First-principles data

Crystal & Symmetry & Theory & Voigt–Reuss–Hill shear modulus [GPa] & Isotropic Young's modulus in the Voigt–Reuss–Hill (VRH) scheme [GPa] & expt. \\
\hline
monoclinic MgSiO$_{3}$ & C2/m & MACE-MPA-0 (machine-learned potential) & 57.37 & 154.7 & MgSiO3 (perovskite, Pnma): shear modulus = 184.2 GPa (298 K, Voigt-Reuss-Hill average); MgSiO3 (phase not stated): Young's modulus = 90 GPa (ceramic) \\